Computed values

ωB97X-D3(BJ) predicts that gaseous c-C5H10⁺ (doublet, cation of: cyclopentane) has a r_min(C–H bond) of 1.098 Å, a maximum C–H bond length of 1.107 Å, a shortest C–C bond distance of 1.484 Å and a length of the longest carbon–carbon bond of 2.075 Å.
r²SCAN+rVV10 predicts that the reaction O-H* + Ru(tmm)(CO)3 → O-Ru(CO)3(tmm·H)* (Ru(tmm)(CO)3 = tricarbonyl(trimethylenemethane)ruthenium) at a full inhibitor layer of (tert-butyl)(dimethylamino)dimethylsilane (bound by SiMe2(tBu)(NMe2) + H* → SiC6H15* + C2H7N; 2.1 per nm²), less one molecule per cell, on amorphous SiO₂ with 4.1×10¹⁴ OH/cm² (1.45 nm² cell) (remark: not checked against measurements; from a constrained structure, not a true saddle; one patch of a glass that a learned potential made; the slab has a lower form) has a ΔE_TS (vs. separated reactants) of 0.52 eV, an energy barrier with respect to the adsorbed state of 1.18 eV and a change in transition-state energy due to the inhibitor (inhibited − uninhibited, most favorable site on each) of 0.35 eV.
DFT (r2SCAN) predicts that Cu₄KS₃ [P4/mmm] (r2SCAN structure) has a mean Fermi velocity v_F of 2.89 ×10⁵ m/s.
harmonic transition-state theory on RPBE//rev-vdW-DF2 predicts that CH₂C* → CH₂* + C* on Mo(110) has a log10(k_f/s⁻¹) at 200 °C of 0.7, a log10(k_f/s⁻¹) at 300 °C of 2.9, a log10(k_f/s⁻¹) at 400 °C of 4.4 and a log10 of the reverse rate coefficient in s⁻¹ per surface site at 300 °C, for unit coverages of the reacting species of 1.3.
r²SCAN-D4//PBE0-D3(BJ) predicts that the gas-phase reaction ZnCl(NHiPr) → ZnCl(NH2) + propene (remark: not checked against measurements) has a ΔH_rxn at 298 K of 67.6 kJ mol⁻¹.
HSE06-D3(BJ)//r²SCAN+rVV10 gives dicarbonyl(cyclopentadienyl)(ethyl)ruthenium adsorbed on hydroxylated monoclinic ZrO2(-111), with 4.5 bridging OH per nm² (1.33 nm² cell) (remark: not checked against measurements) an E_ads of the molecule (negative = bound) of -1.05 eV.
harmonic transition-state theory on rev-vdW-DF2 predicts that CH₂C(ads) → CH₂(ads) + C(ads) on mixed-terminated (Al/Sc) Al₃Sc(111) (remark: this method missed its lab check on barriers) has a log10(k_f/s⁻¹) at 200 °C of -3.9, a log10(k_f/s⁻¹) at 300 °C of -0.9 and a log10(k_f/s⁻¹) at 400 °C of 1.2.
r²SCAN on r²SCAN+rVV10 geometries predicts that reacted ZnMe2 (split into CH3Zn (on Cu) and CH3 (on Cu)) on pristine copper (111) substrate (coverage 1.14 per nm²) (remark: other products may be lower) has a surface work function in the presence of the adsorbate of 4.60 eV.